Computed values

CHNH* → CH* + NH* on Ni(111); RPBE//rev-vdW-DF2 (remark: not checked against measurements); surface reaction energy ΔE, each adsorbate in its own cell: -0.42 eV
amorphous indium gallium zinc oxide with an atomic ratio of In:Ga:Zn = 2:1:1, O atom (bonded to 1 In and 2 Ga; 2.86 Å from the defect) at an O vacancy holding one H (charge +1; as H on metal; the missing O was bonded to 1 Ga and 2 Zn; nearest metals Ga at 1.9 Å, Zn at 2.0 Å, Zn at 2.8 Å, Zn at 3.0 Å and Zn at 3.3 Å); LAK on r²SCAN geometries (remark: such values missed their lab check; a learned potential made the glass); nuclear quadrupole coupling constant C_Q of ¹⁷O: 5.09 MHz
a-SiO2 with an OH site density of 4.1 sites/nm², reaction O-H* + MoF6 → O-MoF5* + HF at a full inhibitor layer of bis(dimethylamino)dimethylsilane (bound by SiMe2(NMe2)2 + H* → SiC4H12N* + C2H7N; 2.1 per nm²), less one molecule per cell,, 1.45 nm² cell, gas at 10 Pa; transition-state theory on r²SCAN+rVV10 (remark: not checked against measurements; one patch of a glass that a learned potential made; the reference layer relaxed to a lower form; the slab has a lower form; with estimated vibrations); log10 of the reverse rate constant in s⁻¹ at 400 °C: 7.4; decadic logarithm of the reaction probability per incident molecule at 400 °C: -7.1
amorphous indium gallium zinc oxide with an atomic ratio of In:Ga:Zn = 1:1:4, 13 O atoms (those within 4 Å of the defect) at an O vacancy holding one H (charge +1; as H on metal; the missing O was bonded to 1 In, 1 Ga and 2 Zn; nearest metals Ga at 1.9 Å, Zn at 2.0 Å, In at 2.5 Å, Zn at 2.6 Å and Zn at 3.3 Å); DFT (r2SCAN) (remark: not checked against measurements; a learned potential made the glass; without the cell's charged background, about 0.2 eV higher per unit of positive charge); mean initial-state ΔE_B(O 1s) relative to the same atoms with no defect: 0.17 eV
amorphous indium gallium zinc oxide with an atomic ratio of In:Ga:Zn = 1:1:2, 36 Zn atoms, defect-free, quenched sample 4; DFT (r2SCAN) (remark: such values missed their lab check; a learned potential made the glass); ⁶⁷Zn C_Q magnitude averaged over all sites: 22.6 MHz; ⁶⁷Zn QCC C_Q (mean magnitude over the 25 atoms with oxygen coordination number 4): 22.3 MHz; ⁶⁷Zn QCC C_Q (mean magnitude over the 9 atoms with oxygen coordination number 5): 17.6 MHz
aqueous Si–H cleavage reaction between NH3 and Si(OSiH3)3-H (a molecular model of the native oxide layer on Si), 3 further explicit waters, etchant at 1 mol/L, associative path; ωB97M-V/SMD//B3LYP-D4 (remark: this method missed its lab check); free energy of the pre-reaction complex with respect to the isolated reactants at 25 °C: 38.5 kJ/mol; Gibbs energy of the first transition state relative to the separated reactants (Si-N forms and Si-O forms, 25 °C): 83.3 kJ/mol; G_rel of the intermediate (adduct, 25 °C, separated reactants as reference): 70.2 kJ/mol; Gibbs free energy of TS2 (Si–H cleavage and 3 H transfers) relative to the separated reactants at 25 °C: 133.0 kJ/mol; relative free energy of the product complex (PC) at 25 °C, with the sum of the isolated reactants set to zero: -37.4 kJ/mol
Ce-doped polar orthorhombic ZrO2 (Pca2₁) with Ce on 6.25% of cation sites, (001) film at 0% biaxial strain, one quasi-random Zr30Ce2O64 cell, uniform polarization reversal with oxygen crossing the cation planes, through Pbcm; HSE06 on r²SCAN+rVV10 geometries (remark: not checked against measurements); ferroelectric switching barrier: 166.5 meV per formula unit
SiBr2I⁻ + H dissociation channel of electron attachment to an isolated SiHBr2I molecule; PBE0-D3(BJ)//ωB97X-D3(BJ) (remark: not checked against measurements); minimum energy thermochemically required for the reaction at 0 K: 0.41 eV
gaseous Mo(NtBu)2⁻, quartet, anion of: bis(tert-butylimido)molybdenum; ωB97X-D3(BJ); Mo–N distance (center to ligand): 1.800 Å; N–Mo–N interatomic angle: 141 deg
amorphous InGaZnO4 with a low mass density of 5.24 g cm⁻³, O atom (bonded to 2 In, 1 Ga and 1 Zn; 2.79 Å from the defect) at interstitial H (charge -1; as H on metal; nearest metals In at 1.8 Å, Zn at 2.0 Å, Zn at 2.4 Å, Zn at 2.5 Å and In at 3.2 Å); HSE06 on r²SCAN geometries (remark: such values missed their lab check; a learned potential made the glass; usually not the lowest form at this charge); nuclear quadrupole coupling constant C_Q of ¹⁷O: 4.55 MHz
Ru solute at the Σ19(116)[1-10] symmetric tilt GB in bcc Mo, substituting for Mo, 3.27 solute atoms per nm²; PBEsol + Landauer transport (remark: the same calculation in r2SCAN missed its lab check on pure metals' clean boundaries; may not be converged); increase in resistance-area product over the clean boundary: -0.081 fΩ m²; AR: 0.739 fΩ m²; average probability of electron reflection: 48.5 %; G/A (Landauer): 0.6559 ×10¹⁵ S/m²
the aqueous cleavage of the Si-O bond of Si(CH3)2(OH)-OSi(OH)3 (a cluster model of a low-k organosilicate) by water, 3 further explicit waters, in pure water, associative path; ωB97M-V/SMD//B3LYP-D4 (remark: this method missed its lab check; the change with temperature is unreliable); Gibbs free energy barrier at 80 °C (largest rise from the reactants or any preceding minimum): 140.2 kJ/mol; decadic logarithm of the Eyring–Polanyi rate per bond in s⁻¹ at 80 °C in neat water: -7.9; Gibbs free energy barrier at 160 °C (largest rise from the reactants or any preceding minimum): 155.8 kJ/mol; decadic logarithm of the Eyring–Polanyi rate per bond in s⁻¹ at 160 °C in neat water: -5.8
monoclinic (P21/c) Hf0.5Zr0.5O2 with Sr on 3.12% of the cation sites and compensating vacancies on 1.56% of the O sites, clamped to the polar phase's (111) plane at 0% biaxial strain, in its own lowest orientation, one quasi-random Zr16Hf15SrO63 cell; r²SCAN+rVV10 (remark: the monoclinic phase is strongly distorted); Bader charge of Sr (average): 1.60 e; Bader charge of Hf (average): 2.72 e; Bader charge of Zr (average): 2.69 e; Bader charge of O (average): -1.36 e
(111) face of TiN with a full O adlayer, one-third H-capped, occupying the positions of the missing next N layer, surface Ti atom (bonded to 3 O, and to 2 F and N of the adsorbate; 0.9 Å above the adsorbate-free surface's top heavy atom) beside reacted NF3 (split into F2N (on Ti) and F (on Ti)), coverage 1.08 per nm²; RPBE ΔSCF on r²SCAN+rVV10 geometries (remark: its lab check passed, but had no case like this; an idealized termination; its calibration, in a metal, may not carry over; other products may be lower); Ti 2p3/2 core-level binding energy relative to E_F (calibrated against one experimental peak): 456.06 eV
amorphous In-Ga-O with In:Ga = 2:1, O atom (bonded to 3 In; to 3 In and 1 Ga without the defect; 2.51 Å from the defect) at an O vacancy holding two H (charge 0; as two H on metals; the missing O was bonded to 4 In; nearest metals In at 2.1 Å, In at 2.2 Å, In at 2.6 Å, In at 2.6 Å and In at 3.5 Å); HSE06 on r²SCAN geometries (remark: such values missed their lab check; a learned potential made the glass); nuclear quadrupole coupling constant C_Q of ¹⁷O: 4.08 MHz
cubic AlCo in Pm-3m, substrate-free layer, 1.22 nm thick, parallel to the (111) plane, 15 atomic layers, both faces Al-terminated, 300 K, current along [1-21]; RPBE on rescaled PBEsol geometries (remark: not checked against measurements); width-normalized ballistic conductance: 8.11 G₀/nm; Sharvin conductance per unit cross section G_Sh/A: 0.505 ×10¹⁵ S/m²; ballistic G/A as a fraction of the bulk value: 1.18; fraction of bulk conductivity at the same constant scattering time: 0.969